We ran r2SCAN+rVV10 on Ba3Ta2S8 (P2/m, no. 10) and found that its elastic stiffness C46 is 1.2 GPa.
We ran r2SCAN meta-GGA on CrNi14Ge (P4/mmm) and found that its worst-axis ρ_0λ is 14.2 ×10⁻¹⁶ Ω m² and its charge-current spin polarization P_j is 16 %.